Calculated properties

compound  symmetry  system  theory  remark  result  measured
tetragonal Ir6SiGe  I-42m, #121  -  r²SCAN+SOC  -  DOS within ~0.2 eV of EF 0.552 states/eV per atom  -
cubic PdGe  P213, #198  at 10 GPa  r2SCAN  without LO-TO splitting  highest-frequency Γ mode without LO–TO splitting 202 cm⁻¹  -
Ni2CuSn  I4/mmm  +1% biaxial strain in the (001) plane  HSE06  doubtful: it relaxed to a cell whose proportions differ from the given one's by over 8%  minimum optical phonon frequency ω_min at the Γ point (imaginary modes negative) 155.9 cm⁻¹  -
trigonal CsYCdCl6  P312, #149  -  PET-OMAD-S+D3(BJ) (machine-learned potential)  -  volume per atom 32.0 Å³ per atom  -
CrIr3  Pm-3m  -  r2SCAN  without LO-TO splitting  highest-frequency Γ mode without LO–TO splitting 196 cm⁻¹  -
orthorhombic WCrMo  Fmm2, #42  -  revTPSS  -  DOS within ~0.4 eV of EF 0.662 states/eV per atom  -
NaLa2TaS6  R3  -  MACE-MPA-0+D3(BJ) (machine-learned potential)  -  volume per atom 24.3 Å³ per atom  -
tetragonal Rb3K2AgO2Te  P-4m2, #115  -  HSE06  doubtful  harmonic mean of the directional hole effective masses 1.923 mₑ  -
Cs2Na2SeIBr  I4mm  -  PBEsol  -  CBM effective mass 0.35 mₑ  -
ZrTiSi  P-62m  -  PET-OMat-S (machine-learned potential)  -  bulk modulus B0 128 GPa  -
orthorhombic Mg5Y  Cmmm, #65  +1.2% shear strain between [001] and [100]  HSE12s  without LO-TO splitting  highest-frequency Γ mode without LO–TO splitting 237 cm⁻¹  -
rhombohedral Ga4PAsSb2  R3m, #160  at 1.5 GPa  r2SCAN  -  DOS within ~0.2 eV of EF 0.019 states/eV per atom  -
IrAs2  P21/c  on the lattice of CoAs2  evGW0@r²SCAN  -  calculated energy gap 1.52 eV  unstrained IrAs2 (P21/c): optical gap = 1.0 eV (300 K, direct, approximate)
sphalerite ZnTe  -  +1.2% uniaxial strain along [110]  PBEsol  -  calculated energy gap 1.20 eV  unstrained ZnTe (sphalerite, F-43m): band gap = 2.2 eV
hexagonal KInO2  P63/mmc, #194  -  r²SCAN+D3(BJ)-ATM  doubtful  harmonic mean of the directional hole effective masses 1.732 mₑ  -
InAsS4  I-4  on the lattice of InPS4  r2SCAN  -  calculated minimum direct band gap 2.648 eV  -